DFT results

lead vanadium oxide (PbVO3) [P2_1/m, monoclinic], AFM, alternating (010) planes; PBEsol+SOC; largest local magnetic moment (spin contribution): 0.904 μB; maximum magnitude of the site-projected orbital moment: 0.020 μB